Computed values

KNaH₂ (space group #123), +4.5% shear deformation between [110] and [001] by DFT (LDA) (remark: doubtful) => minimum optical phonon frequency ω_min at the Γ point (imaginary modes negative) -34.03 cm^-1